r2SCAN run on Ga5N2P3 in Imm2, (100) surface, 5.4 Å film finished: electron affinity = 4.40 eV
LDA run on Ga6Te2Se3S in Cm finished: hole mass (harmonic mean over directions) = 0.482 m_e
HISS run on La3 Ru1 Sn1 (010) surface in P21/m, 7.2 Å thick finished: work function = 2.14 eV
vdW-DF run on Ca3 Ga3 Hf1 Ir3 Ti2 in Imm2 (remark: doubtful: it includes the strain energy of another functional's geometry) finished: energy of mixing from CaTiIrGa and CaHfIrGa in the F-43m structure = -1.266 meV/atom
HSE06 run on HfRh2Ga in P4/mmm, neutral Hf vacancy, 32-atom cell, from the pure elements (remark: doubtful: it includes the strain energy of another functional's geometry) finished: defect formation energy = 1.84 eV
MS-B86bl run on Al1 La2 Ni4 P3 in P-4m2, mercury replacing aluminum, 1/4 substitution (remark: doubtful: it includes the strain energy of another functional's geometry) finished: substitution energy = 1.63 eV
vdW-DF3-opt2 run on Al1 Pb1 Y4 Zn4 in P4/m (remark: doubtful: it includes the strain energy of another functional's geometry) finished: energy of mixing from Y2Zn2Pb and Y2Zn2Al in the P4/mbm structure = -11.90 meV/atom
HSE06 run on Zr2Co6B in Fm-3m finished: density of states within about 0.4 eV of the Fermi level = 0.268 states/eV per atom, spin polarisation near the Fermi level = -27.55 %, largest spin moment on one atom = 1.398 μB